Nb3Be2 (space group P4/mbm, No. 127) by RPBE (remark: not checked against measurements) => ballistic conductance per unit area across the (001) plane 0.883 ×10¹⁵ S/m², ballistic conductance per unit area across the (100) plane 0.734 ×10¹⁵ S/m², ballistic conductance per unit area across the (110) plane 0.683 ×10¹⁵ S/m², ballistic conductance per unit area across the (101) plane 0.867 ×10¹⁵ S/m², ballistic conductance per unit area across the (111) plane 0.845 ×10¹⁵ S/m², direction-averaged specific Sharvin conductance 0.786 ×10¹⁵ S/m²
Li2Pd (space group P6/mmm), r2SCAN structure by DFT-r2SCAN (remark: the lattice has imaginary phonons at 295 K in one or more functionals) => ballistic conductance per unit area across the (0001) plane 0.830 ×10¹⁵ S/m², ballistic conductance per unit area across the (10-10) plane 0.415 ×10¹⁵ S/m², ballistic conductance per unit area across the (11-20) plane 0.400 ×10¹⁵ S/m², ballistic conductance per unit area across the (10-11) plane 0.716 ×10¹⁵ S/m²
LiIrB (space group Fddd), r2SCAN structure, axes a < b < c by DFT-r2SCAN => ballistic conductance per unit area across the (111) plane 0.139 ×10¹⁵ S/m²
Ni3Sn (space group Pmmn), with the a axis shorter than b by DFT-r2SCAN (remark: not checked against measurements) => ballistic conductance per unit area across the (001) plane 0.753 ×10¹⁵ S/m², ballistic conductance per unit area across the (100) plane 0.771 ×10¹⁵ S/m², ballistic conductance per unit area across the (010) plane 0.674 ×10¹⁵ S/m², ballistic conductance per unit area across the (110) plane 0.760 ×10¹⁵ S/m², ballistic conductance per unit area across the (101) plane 0.809 ×10¹⁵ S/m², ballistic conductance per unit area across the (011) plane 0.699 ×10¹⁵ S/m²
MgGa (space group I41/a, No. 88), relaxed using the r2SCAN functional by DFT-HSE06 => ballistic conductance per unit area across the (001) plane 0.366 ×10¹⁵ S/m², ballistic conductance per unit area across the (100) plane 0.494 ×10¹⁵ S/m², ballistic conductance per unit area across the (110) plane 0.492 ×10¹⁵ S/m², ballistic conductance per unit area across the (101) plane 0.387 ×10¹⁵ S/m², ballistic conductance per unit area across the (111) plane 0.400 ×10¹⁵ S/m²
SrSn (space group Cmcm, No. 63), structure optimized with r2SCAN, axes chosen so that b > a > c by DFT-HSE06 => ballistic conductance per unit area across the (111) plane 0.201 ×10¹⁵ S/m²
Y5Si3H (space group P63/mcm, No. 193), relaxed using the r2SCAN functional by r²SCAN + spin-orbit coupling (remark: a lower, magnetic state may exist) => ballistic conductance per unit area across the (0001) plane 0.295 ×10¹⁵ S/m², ballistic conductance per unit area across the (10-10) plane 0.194 ×10¹⁵ S/m², ballistic conductance per unit area across the (11-20) plane 0.195 ×10¹⁵ S/m², ballistic conductance per unit area across the (10-11) plane 0.263 ×10¹⁵ S/m²
LaRh3 (space group R-3m, No. 166), relaxed using the r2SCAN functional by LAK => ballistic conductance per unit area across the (0001) plane 0.530 ×10¹⁵ S/m², ballistic conductance per unit area across the (10-10) plane 0.633 ×10¹⁵ S/m², ballistic conductance per unit area across the (11-20) plane 0.650 ×10¹⁵ S/m², ballistic conductance per unit area across the (10-11) plane 0.629 ×10¹⁵ S/m²
MoZn7 (space group Fm-3m, No. 225), relaxed using the r2SCAN functional by DFT-HSE06 => ballistic conductance per unit area across the (001) plane 0.481 ×10¹⁵ S/m², ballistic conductance per unit area across the (110) plane 0.455 ×10¹⁵ S/m², ballistic conductance per unit area across the (111) plane 0.447 ×10¹⁵ S/m²
Sc3Ni4Si4 (space group Immm, No. 71), r²SCAN geometry, a < b < c setting by DFT-PBEsol => ballistic conductance per unit area across the (001) plane 0.360 ×10¹⁵ S/m², ballistic conductance per unit area across the (100) plane 0.441 ×10¹⁵ S/m², ballistic conductance per unit area across the (010) plane 0.280 ×10¹⁵ S/m², ballistic conductance per unit area across the (110) plane 0.408 ×10¹⁵ S/m², ballistic conductance per unit area across the (101) plane 0.433 ×10¹⁵ S/m², ballistic conductance per unit area across the (011) plane 0.307 ×10¹⁵ S/m²
ZrHg3 (space group Pm-3m, No. 221), relaxed using the r2SCAN functional by r²SCAN + spin-orbit coupling (remark: the lattice has imaginary phonons at 295 K in one or more functionals) => ballistic conductance per unit area across the (001) plane 0.528 ×10¹⁵ S/m², ballistic conductance per unit area across the (110) plane 0.549 ×10¹⁵ S/m², ballistic conductance per unit area across the (111) plane 0.557 ×10¹⁵ S/m²
BaPdSn3 (space group I4mm, No. 107), relaxed using the r2SCAN functional by DFT-PBEsol => ballistic conductance per unit area across the (001) plane 0.309 ×10¹⁵ S/m², ballistic conductance per unit area across the (100) plane 0.414 ×10¹⁵ S/m², ballistic conductance per unit area across the (110) plane 0.410 ×10¹⁵ S/m², ballistic conductance per unit area across the (101) plane 0.408 ×10¹⁵ S/m², ballistic conductance per unit area across the (111) plane 0.406 ×10¹⁵ S/m²